Calculations on double perovskite strontium nickel tungstate (I4/m) (+2% uniaxial strain along [001], other dimensions held) with r2SCAN meta-GGA yield a mean distance to the nearest neighbour of 2.081 Å, a shortest distance from O to its first shell of neighbours of 1.924 Å and a longest distance from O to its first shell of neighbours of 2.116 Å.
Calculations on titanium disulphide (TiS$_{2}$) (P6$_{3}$/mmc) with rSCAN yield a density of states within about 0.2 eV of the Fermi level of 0.244 states/eV per atom.
Calculations on Al$_{5}$As$_{3}$Se$_{3}$ (Pmm2) (at 1.5 GPa) with r2SCAN meta-GGA yield a theoretical smallest direct gap of 1.590 eV.
Calculations on WCo$_{4}$Rh$_{4}$ (Cm) (-1% biaxial strain in the (100) plane) with DFT (PBEsol) yield a longest distance from Rh to its first shell of neighbours of 2.675 Å and a strain normal to the (100) plane of 0.646 %.
Calculations on CdHgSi$_{2}$P$_{4}$ (I$\bar{4}$) with DFT (PBEsol) yield an electron effective mass of 0.31 m_e.
Calculations on Sr2LiAgIn4Sn2 (Amm2) with PET-OMat-S (machine-learned potential) yield a volume of 27.5 Å³/atom.
With MACE-MPA-0 (machine-learned potential), we obtain for Ta$_{3}$Ni$_{2}$ (I4/mmm) a bulk modulus of 183 GPa.
With MS0, we obtain for Ag$_{2}$GeSSe$_{2}$ (Cmc2$_{1}$) (-2.4% biaxial strain in the (001) plane) a theoretical band gap of 0.31 eV.
Calculations on In4GaSb5 (I-4) with r2SCAN meta-GGA yield an elastic constant C44 of 31.35 GPa, a Poisson's ratio (Hill average) of 0.272, a Vickers hardness (empirical estimate) of 3.655 GPa, a longitudinal speed of sound in a polycrystal of 3.717 km/s, a transverse speed of sound in a polycrystal of 2.082 km/s and an elastic Debye temperature of 213.3 K.
With DFT (PBEsol), we obtain for W$_{4}$Mo$_{3}$ (R$\bar{3}$m) (remark: without LO-TO splitting) a highest zone-center phonon of 229 cm-1.
Calculations on V$_{5}$IrSi$_{2}$ (P$\bar{4}$m2) with PET-OMat-S (machine-learned potential) yield a volume of 13.0 Å³/atom.
With r2SCAN meta-GGA, we obtain for Pd3Mg7 (Im-3m) (on the lattice of Pd3In7) a mean distance to the nearest neighbour of 2.782 Å and a mean distance from the Mg site to its first shell of neighbours of 2.873 Å.
Calculations on Hf$_{2}$Cr (C2/m) with HSE06 hybrid DFT yield a volume of 18.5 Å³/atom.
Calculations on MgRh4Ga3 (Cmmm) with r2SCAN meta-GGA yield a volume of 13.7 Å³/atom.
With DFT (PBEsol), we obtain for Hf$_{12}$Te$_{3}$S (P1) (+1.2% biaxial strain in the (001) plane) a density of states within about 0.4 eV of the Fermi level of 0.694 states/eV per atom, an energy relative to the unstrained cell of 4.236 meV/atom and a mean in-plane stress, positive in tension of 2.709 GPa.
With HSEsol, we obtain for Y6Ir4AgAu (I4/mmm) a density of states within about 0.4 eV of the Fermi level of 0.445 states/eV per atom.
With HSE06 hybrid DFT, we obtain for Y2Sc2BiSe3 (Cmmm) (remark: without LO-TO splitting) a highest zone-center phonon of 232 cm-1.
Calculations on V12GeAs3 (Fm-3) with PBEsol+DMFT yield a largest lasting moment of a d shell in the paramagnet of 0.168 μB, a largest instantaneous moment of a d shell of 1.865 μB and a mass enhancement of the quasiparticles of 1.275.
Calculations on Ag$_{2}$CdGeSeTe$_{3}$ (Ama2) with PET-OMat-S (machine-learned potential) yield a volume of 31.7 Å³/atom.
Calculations on RuNiPt$_{5}$Al (Pmm2) with r2SCAN meta-GGA yield a formation energy of -0.24 eV/atom.
With HSE12s, we obtain for GaCu$_{2}$Ag (P4/mmm) (on the lattice of AuCu2Ag) a density of states within about 0.2 eV of the Fermi level of 0.239 states/eV per atom, a mean Fermi velocity of 13.12 10⁵ m/s, a shear modulus (Hill average) of 20.75 GPa, a Young's modulus (Hill average) of 57.18 GPa, an elastic constant C11 of 107.4 GPa and an elastic constant C12 of 50.51 GPa.
Calculations on ZrTi$_{2}$MoZn$_{2}$ (Cmmm) (+3% uniaxial strain along [001]) with MN15-L yield a density of states within about 0.2 eV of the Fermi level of 0.836 states/eV per atom.
Calculations on Na3LaCl6 (R3) with PET-OMat-S (machine-learned potential) yield a formation energy of -2.21 eV/atom.
With SevenNet-0 (machine-learned potential), we obtain for MgZnSn2P4O16 (C2/m) a formation energy of -2.12 eV/atom.